Fe2S3 (R-3c), +3% uniaxial strain along [0001] by PBEsol => average volume per atom 13.3 Å³/atom
KYHf2S6 (Amm2) by MACE-MPA-0 (machine-learned potential) => average volume per atom 24.9 Å³/atom
Ba3ZrTi2O9 (Amm2) by TPSS => average volume per atom 13.8 Å³/atom
PtCo5Al2 (R-3m) by EAM (force field) => average volume per atom 12.3 Å³/atom
PbMg3S4 (R3m), at 4.5 GPa by PET-MAD-S 1.6+D3(BJ) (machine-learned potential) => average volume per atom 23.1 Å³/atom
SrHfZn2 (P4/mmm), +2% uniaxial strain parallel to [001] by SevenNet-0 (machine-learned potential) => average volume per atom 23.3 Å³/atom
Sb2STe2 (R3m), at 3 GPa by PBE+D3(BJ) => average volume per atom 26.8 Å³/atom
Sr2HfSnO6 (Fm-3m) by r2SCAN+rVV10 => average volume per atom 13.6 Å³/atom